First-principles data

Sb_Si in Cu2ZnSiS4 [Pc] (1 in 4) was studied in GGA-PBEsol, where its net magnetic moment of the simulation cell (spin only) equals 0.919 μ_B and its largest atomic spin magnetic moment equals 0.108 μ_B.
Ir substituting for Pt in Y4PtAl3 [Pmm2] (1 in 4) was studied in PET-MAD-S 1.6 (machine-learned potential), where its substitution energy E_sub equals 0.86 eV.
Within r²SCAN+SOC, V_Zr[0] (8-fold site) in Zr5Pb3Te [P6_3/mcm] (36-atom cell, from the pure elements) (remark: doubtful: it includes the strain energy of another functional's geometry) is found to have a defect formation energy of 2.42 eV.
A neutral O interstitial in Fe3C [P6322] (24-atom cell) was studied in r²SCAN, where its maximum atomic displacement in the host lattice equals 0.203 Å.
ordered ScTe0.5Se0.5 [P-6m2] was studied in r²SCAN, where its electronic DOS in a window of about ±0.4 eV centered on the Fermi energy equals 0.712 states/eV per atom.
Within HSE12s, Nb2IrCo3 [P6_3/mmc] is found to have an electronic DOS in a window of about ±0.4 eV centered on the Fermi energy of 0.636 states/eV per atom.
Y2PdSe [R-3m] was studied in TM, where its electronic DOS in a window of about ±0.2 eV centered on the Fermi energy equals 0.694 states/eV per atom and its Fermi velocity averaged over the Fermi surface equals 3.487 10⁵ m/s.
Within HSE, a (110) slab of SrV2O6 [C2/m] (13.4 Å film) (remark: doubtful: the cells may differ in a second way, such as a distortion that only some of them made, so their differences needn't come from the stated change) is found to have a theoretical bandgap of 3.87 eV.
Pd substituting for Ta in LaTaO4 [Cmc21] (25% Pd) was studied in LDA (remark: doubtful: the cells may be in different spin or electronic states, so their differences needn't come from the stated change), where its theoretical largest spacing between adjacent energy levels near the Fermi level equals 1.249 eV and its theoretical highest occupied to lowest unoccupied eigenvalue gap equals 0.133 eV.
Within LDA, Mo_Ta in TaTi3Si2Ge2 [Pmm2] (1 in 4) is found to have an electronic DOS in a window of about ±0.4 eV centered on the Fermi energy of 0.608 states/eV per atom.
Within r²SCAN, La4CuO7 [C2/m] is found to have an electronic DOS in a window of about ±0.4 eV centered on the Fermi energy of 0.060 states/eV per atom.
Ag3TeSe4 [Pmn2_1] was studied in MACE-MPA-0 (machine-learned potential), where its volume per atom equals 28.9 Å³ per atom.